First-principles data

zinc-blende InP [F-43m], Se on P's site next to a vacancy of P, charge +1, spin 1/2, about C1 symmetry, nucleus: P with 4 In at 2.55 to 2.56 Å, 2.56 Å from the atom with the most spin; PBEsol on HSE06 geometries (remark: this charge is never the stable one; the isotropic part lacks core polarization; in a test radical the isotropic part was over 25% off the all-electron value); isotropic hfcc a(³¹P) 106 MHz; dipolar ³¹P hyperfine coupling T (A∥ = A_iso + 2T) 14.9 MHz
4H-CSi, P_{Si}-Cl_{C} associate, 4H polytype, charge -1, spin 1/2, on the hexagonal site of C and the quasi-cubic site of Si, about C1 symmetry, nucleus: P with 3 C at 1.80 to 1.81 Å and 3 Si at 2.47 to 2.48 Å, part of the defect, 4.19 Å from the atom with the most spin; PBEsol on HSE06 geometries (remark: rough, as it's sensitive to the k-mesh; the isotropic part lacks core polarization; in a test radical the isotropic part was over 25% off the all-electron value); isotropic hfcc a(³¹P) 2.64 MHz; dipolar ³¹P hyperfine coupling T (A∥ = A_iso + 2T) 2.77 MHz
3C-GaP, Cr_{Ga}, charge 0, spin 3/2, about C3v symmetry, nucleus: P with 4 Ga at 2.35 to 2.36 Å, 5.9 Å from the atom with the most spin, mean of 3 alike; HSE (remark: the isotropic part lacks core polarization); isotropic hfcc a(³¹P) 6.37 MHz; dipolar ³¹P hyperfine coupling T (A∥ = A_iso + 2T) 0.38 MHz